Computed values

transition-state theory on PBEsol with r2SCAN+rVV10's prefactor gives a single Mo adatom on Mo(110) with Si in a quarter of its top layer (remark: not checked against measurements; the added element's arrangement is assumed) a rate constant k_hop(25 °C) per path, easiest direction of 0.0051 s⁻¹, a rate constant k_hop(100 °C) per path, easiest direction of 5.0 s⁻¹, a rate constant k_hop(250 °C) per path, easiest direction of 13000 s⁻¹ and a rate constant k_hop(400 °C) per path, easiest direction of 980000 s⁻¹.

ωB97M-V//ωB97X-D3(BJ) predicts that the gas-phase dissociation HfH(NMe2)3⁺ → Hf(NMe2)3 + H⁺ (remark: not checked against measurements) has an energy change on dissociation at 0 K of 9.68 eV.

HSE predicts that O_i point defect near the SiO₂-on-Si₃N₄ interface (amorphous SiO₂ layer, 1.9 Å away from interface 1, bonded to 2 silicon atom(s) when the charge is +2 and 2 when it is -2) (remark: one site in one model) has a net spin magnetic moment in charge state -1 of 1 μ_B, a shortest interatomic distance from the O atom to a bonded neighbour, Si, charge state -1 of 1.661 angstrom, a q_IAO(O), charge state -1 of -0.55 e and a Hirshfeld spin on the main spin-bearing atom, O, q = -1 of 0.83 μ_B.

GGA-PBEsol gives F substituting for Al in an off-center position in zirconium trialuminide (I4/mmm, No. 139) (Al on 4e sites, Al3Zr prototype (D0_23)) (remark: not checked against measurements) a formation energy relative to the most stable F site in the extreme Al-rich limit, where a native defect has zero formation energy of 2.33 eV, a formation energy relative to the most stable F site in the extreme Zr-rich limit, where a native defect has zero formation energy of 0.24 eV and a ΔE_f relative to the most stable F site (midpoint chemical potentials) of 0.67 eV.

B2GP-PLYP-D3(BJ)//ωB97X-D3(BJ) gives the IrOCl⁻ + Cl dissociation channel of electron attachment to an isolated IrOCl₂ molecule (remark: not checked against measurements; a ground state's spin is unsure; spin-contaminated) a reaction threshold energy from thermochemistry at 0 K of 0.47 eV.

HSE gives a Cr_Si center in beta-silicon nitride (lowest-energy configuration for each charge state) (remark: the supercell may bias an open shell's anisotropy; not checked against measurements) a minimum eigenvalue of the elastic dipole tensor P(q = -2), electron chemical potential at the VBM (positive for a defect that expands the host) of 12.6 eV, an elastic dipole P_mid (intermediate eigenvalue, positive for outward expansion of the crystal), charge -2, E_F = VBM of 21.2 eV and a largest principal elastic dipole component, q = -2, Fermi level referenced to and set at the VBM (positive sign for lattice dilation) of 21.3 eV.

DFT-LDA gives monoclinic Hf₀.₅Zr₀.₅O₂ (P21/c) missing 1.56% of its O atoms, with the resulting vacancies uncompensated (+2% biaxial strain relative to the polar phase's (111) plane, lowest-energy orientation for this phase, one Hf₁₆Zr₁₆O₆₃ SQS cell) (remark: not checked against measurements) a shortest cell edge in the pseudocubic setting of 4.900 angstrom, a middle pseudocubic lattice parameter of 5.046 angstrom and a longest pseudocubic lattice parameter of 5.282 angstrom.

r2SCAN+rVV10 gives h-BN-like Al₀.₆₇Sc₀.₃₃N with 8.33% B substitution on the cation sublattice, layers constrained to be planar (on a wurtzite-phase (0001) template at -3% epitaxial strain, single quasirandom Al₂₈Sc₁₆B₄N₄₈ supercell) (remark: not checked against measurements) an energy relative to the wurtzite film of 313.2 meV per formula unit.

harmonic transition-state theory on RPBE//rev-vdW-DF2 gives the reaction step CoCl₂* + Al(N(CH₃)₂)2* → CoCl* + Al(N(CH₃)₂)2Cl* on CoAl(110) with both Al and Co in the terminating layer (remark: a lower minimum lies just before the saddle) a 200 °C forward rate constant per site at unit coverages, log10(k/s⁻¹) of 8.6, a 300 °C forward rate constant per site at unit coverages, log10(k/s⁻¹) of 9.4 and a 400 °C forward rate constant per site at unit coverages, log10(k/s⁻¹) of 9.9.

PBEsol with a finer k-mesh on r2SCAN+rVV10 geometries predicts that a shorted SrRuO₃(001)/BaTiO₃(001)/SrRuO₃(001) MFM stack (tetragonal P4mm ferroelectric, SrO electrode termination) (single-domain TiO₂-terminated slab at -1% biaxial misfit strain, 17 cation layers thick, cubic perovskite SrRuO₃ constrained to the slab's in-plane lattice, abrupt contacts) (remark: the same calculation in r2SCAN+rVV10 missed its lab check; sensitive to spin; a band edge is near the Fermi level in r2SCAN+rVV10, so carriers may spill into the film; includes any change in the interface's bonding) has a switching-induced shift of the electron injection barrier (P away from minus toward the electrode) of 0.89 eV.

rev-vdW-DF2 gives the loss of one H atom from adsorbed CH₂OH to the Pt(111) surface, leaving CHOH* and H* (remark: this method missed its lab check) an E_TS − E_IS, with the adsorbed reactant as initial state of 0.54 eV.

ωB97X-D3(BJ) predicts that gaseous ZrCl2 (name: zirconium dichloride) has an E_ZPE of 0.051 eV.